Compound  Space group  Case  Theory  Remark  Binding energy of interstitial P to the vacancy (positive if they attract, without zero-point energy) [eV]  Binding energy of interstitial P to the vacancy (positive if they attract, with zero-point energy from r2SCAN) [eV]
VSi2  P6222  P trapped at a vacancy of V, P next to 8 Si and 4 V, one Si atom moved from its own site to a site of V  PBEsol on rescaled r2SCAN geometries  not checked against measurements  3.29  3.31